Computed values

Calculations on a (110)-oriented surface of Ti5Te4 [I4/m] (d_slab = 14.3 Å) with HSE06 (remark: doubtful: it includes the strain energy of another functional's geometry) yield a surface energy γ of 0.37 J/m². With PBEsol, we obtain for a (101)-oriented surface of Sc2O [I41/amd] (d_slab = 11.9 Å) an E_vac − E_F of 3.06 eV. With HSE06, we obtain for PtCu2Al [I-4m2] a calculated bandgap energy of 0.00 eV. With SevenNet-0 (machine-learned potential), we obtain for Ca4MgS5 [Immm] an atomic volume of 22.3 Å3/atom. Calculations on a two-dimensional (2D) nanosheet of NbMoS2Se2 [Cm] (layer number N = 1) with r²SCAN+D3(BJ) (remark: doubtful) yield an E_vac − E_F of 5.69 eV. Calculations on GaAl2B2P2N3 [Cm] with r2SCAN (remark: doubtful: the cell and its end members may not have kept one structure) yield a formation energy referenced to the Imm2 phases of GaAl2B2N5 and GaAl2B2P5 of 310.4 meV per atom. With LDA+U, we obtain for a (010)-oriented surface of LiMnF4 [P21/c] (d_slab = 7.0 Å) an electron affinity (EA) of 6.07 eV. Calculations on TiNi3Si8 [R-3m] with r2SCAN yield an electronic DOS in a window of about ±0.4 eV centered on the Fermi energy of 0.354 states/eV per atom.